At the r2SCAN meta-GGA level, Ru at the Rh(111)/Ti(0001) coincidence interface (area per solute 1.00 nm², surface cell ratio 16:13, relative rotation 13.9°, residual Ti strain 1.6% / 1.6%) (remark: not checked against measurements; an idealized interface, with no sites tried inside the Ti; a lower structure may exist; the conductor would break within itself first) shows a free-surface segregation energy from a substitutional site in bulk Rh (negative if bound) (solute on the Ti fracture surface) of -0.09 eV.
At the r2SCAN+rVV10 level, Co solute at the Rh(111)∥BLG coincidence-lattice interface (one solute in every 0.81 nm², 13:16 surface cells coincident, 13.9° twist, graphene lattice strained by -1.6% and -1.6%) (remark: not checked against measurements; an idealized interface, with no sites tried inside the graphene; the host has moments that may be an artifact) shows a free-surface segregation energy from a substitutional site in bulk Rh (negative if bound) (solute on the graphene fracture surface) of 3.88 eV.
At the r2SCAN meta-GGA level, Cr segregant at the Ti-terminated Rh(111)/TiN(111) coincidence interface (interfacial solute density of one atom per 1.00 nm², 16:13 surface cells in coincidence at 13.9°, TiN side strained by -0.4% and -0.4%) (remark: not checked against measurements; an idealized interface, with no sites tried inside the TiN; the conductor would break within itself first) shows a free-surface segregation energy from a substitutional site in bulk Rh (negative if bound) (solute on the Rh fracture surface) of -0.26 eV.